First-principles data

## ZrIrSn (space group P-62m), r2SCAN structure
LAK results
mean Fermi velocity: 6.69 ×10⁵ m/s

## L12 Pt$_3$Ga, structure optimized with r2SCAN
r2SCAN+SOC results
remark: the lattice has imaginary phonons at 295 K in one or more functionals
mean Fermi velocity: 3.87 ×10⁵ m/s

## CaAl$_2$Ge$_2$ (space group P$\bar{3}$m1, no. 164), structure optimized with r2SCAN
LAK results
remark: its Fermi surface is small, so slight doping could change this greatly
mean Fermi velocity: 3.01 ×10⁵ m/s

## beta-NbPd$_3$, r2SCAN-optimized geometry with lattice parameters c < a < b
DFT-HSE06 results
mean Fermi velocity: 4.90 ×10⁵ m/s

## Li2PdAl (space group F-43m), r2SCAN structure
r2SCAN+SOC results
mean Fermi velocity: 9.71 ×10⁵ m/s

## K$_2$Ni$_{12}$As$_7$ (space group P$\bar{6}$, no. 174), structure optimized with r2SCAN
DFT-PBEsol results
mean Fermi velocity: 2.56 ×10⁵ m/s

## Os (space group P6$_3$/mmc, no. 194), structure optimized with r2SCAN
LAK results
mean Fermi velocity: 8.51 ×10⁵ m/s

## Pd5SnSi (space group P4/mmm), r2SCAN structure
r2SCAN+SOC results
mean Fermi velocity: 7.38 ×10⁵ m/s

## half-Heusler MgPdSb (space group F$\bar{4}$3m, no. 216), structure optimized with r2SCAN
DFT-PBEsol results
mean Fermi velocity: 8.80 ×10⁵ m/s

## ZrCo$_6$Ge$_6$ (space group P6/mmm, no. 191), structure optimized with r2SCAN
LAK results
mean Fermi velocity: 3.75 ×10⁵ m/s

## MnP-type PdSi (space group Pnma), r2SCAN structure, axes b < a < c
LAK results
mean Fermi velocity: 8.48 ×10⁵ m/s

## NbRh (space group P4/mmm, no. 123), structure optimized with r2SCAN
r2SCAN+SOC results
remark: the lattice has imaginary phonons at 295 K in one or more functionals
mean Fermi velocity: 6.96 ×10⁵ m/s

## α-Ta$_2$C (space group P$\bar{3}$m1, no. 164), structure optimized with r2SCAN
DFT-r2SCAN results
mean Fermi velocity: 6.65 ×10⁵ m/s

## Ta$_5$B$_6$ (space group Cmmm, no. 65), DFT-r2SCAN optimised structure, a$_0$ < c$_0$ < b$_0$
DFT-PBEsol results
mean Fermi velocity: 6.96 ×10⁵ m/s

## ScNi (space group Pm$\bar{3}$m, no. 221), structure optimized with r2SCAN
DFT-PBEsol results
mean Fermi velocity: 6.00 ×10⁵ m/s

## rock-salt LaSe (space group Fm-3m), r2SCAN structure
r2SCAN+SOC results
remark: without dispersion, so weakly bound layers or chains may lie too far apart
mean Fermi velocity: 7.49 ×10⁵ m/s

## α-PdBi2 (space group C2/m), r2SCAN structure, axes b < c < a
LAK results
mean Fermi velocity: 8.17 ×10⁵ m/s

## MgAl$_2$Si$_2$ (space group P$\bar{3}$m1, no. 164), structure optimized with r2SCAN
DFT-HSE06 results
mean Fermi velocity: 4.75 ×10⁵ m/s

## Li$_4$Ba$_3$Sn$_8$ (space group C2/m, no. 12), r²SCAN geometry, b < c < a setting
LAK results
mean Fermi velocity: 4.78 ×10⁵ m/s

## beta-LuAlB$_4$, r2SCAN-optimized geometry with lattice parameters c < a < b
DFT-PBEsol results
mean Fermi velocity: 7.98 ×10⁵ m/s

## La3Pt3Bi4 (space group I-43d), r2SCAN structure
LAK results
remark: without dispersion, so weakly bound layers or chains may lie too far apart
mean Fermi velocity: 2.10 ×10⁵ m/s

## ThCr2Si2-type YIr$_2$Si$_2$, structure optimized with r2SCAN
DFT-r2SCAN results
mean Fermi velocity: 6.88 ×10⁵ m/s

## Zr$_5$AlSn$_3$ (space group P6$_3$/mcm, no. 193), structure optimized with r2SCAN
DFT-r2SCAN results
mean Fermi velocity: 3.43 ×10⁵ m/s

## Hf$_2$Pd (space group Fd$\bar{3}$m, no. 227), structure optimized with r2SCAN
DFT-r2SCAN results
remark: it has a gap, or nearly one, in some functional, so may be no metal
mean Fermi velocity: 1.67 ×10⁵ m/s